With TM, we obtain for the (0 1 0) surface plane of InGaS₂Se (Cm, no. 8) (5.7 Å thick) (remark: doubtful: it includes the strain energy of another functional's geometry) a surface formation energy of 0.49 J m⁻².

With r²SCAN, we obtain for Pd substituting for Cu (next to 3 Cu and 3 Si) in Ca2Cu4SiGe (P-3m1) (1 in 16) a substitution energy of -0.89 eV.